r²SCAN predicts that oxygen vacancy with 2 incorporated fluorine atoms near the interface of amorphous HfO₂ on amorphous In₂O₃ (at a depth of 2.0 Å in amorphous HfO₂ from interface 1) (remark: one site in one model; shallow levels aren't counted) has a stable charge with the Fermi level at the VBM of amorphous In2O3 of 1 e and a stable charge with the Fermi level at the CBM of amorphous In2O3 of 0.00 e.